Calculated properties

amorphous InGaZnO4 (cooled at 270 K/ps), In atom (bonded to 6 O; 3.48 Å from the defect) at interstitial H (charge +1; as a hydroxyl; nearest metals Zn at 2.6 Å, Ga at 2.7 Å, In at 2.7 Å, Zn at 2.7 Å and Zn at 2.8 Å) by LAK on r2SCAN geometries (remark: such values missed their lab check, which had only other elements; a learned potential made the glass) => nuclear quadrupole interaction constant C_Q(¹¹⁵In) 152 MHz